Calculated properties

1. ordered Sc0.2In0.8N, (100) thin film, approx. thickness: 7 Å, orientation: {310} (parent cubic basis), substitution: Y for outermost In: HSE12s calculated smallest direct gap 1.716 eV
2. scheelite-type neodymium orthoarsenate: PET-OMat-S (machine-learned potential) volume 13.1 Å³ per atom
3. ordered Hf0.75Ti0.25Al2 (R3m), niobium substituting for titanium, sublattice concentration 1/4: optB88-vdW (remark: doubtful: it includes the strain energy of another functional's geometry) substitution energy 0.21 eV
4. La5Ag4Al (P4/mmm), (110) slab, 10.6-Å-thick slab: HISS work function 2.88 eV
5. ordered InP0.375As0.625 (R3m), neutral interstitial oxygen, 48-atom supercell, elemental reference states: hybrid DFT (HSE06) (remark: doubtful: it includes the strain energy of another functional's geometry) formation energy -1.36 eV
6. Cr2TaNbC4 (R-3m), (11-20) surface, 4.6 Å film: hybrid DFT (HSE06) calculated band gap 0.00 eV
7. MgAgCu2 (I-4m2), (100) slab, 3.8-Å-thick slab: DFT (PBEsol) work function 3.85 eV
8. Ag3ZnIn3 (P63/mmc), (0001) slab, 11.1-Å-thick slab: r2SCAN+D3(BJ)-ATM work function 4.18 eV